rock-salt CdTe (Fm-3m): calculated and measured properties

Bulk modulus: calculated: CHGNet 0.3.0 (machine-learned potential) 48.44 GPa; PET-MAD-S 1.6 (machine-learned potential) 49.8 GPa; rVV10 47.64 GPa; PBE 46.99 GPa; PET-OMAD-S (machine-learned potential) 49.27 GPa; MACE-MPA-0 (machine-learned potential) 44.2 GPa; r2SCAN+rVV10 57 GPa; LDA 62.65 GPa; WC 66.63 GPa; PBEsol 56.58 GPa; vdW-DF-cx 58.53 GPa; PET-OMat-S (machine-learned potential) 41.6 GPa; rev-vdW-DF2 48.4 GPa; r2SCAN 53.93 GPa | expt.: 68.7 GPa (6-coordinate, high-pressure phase)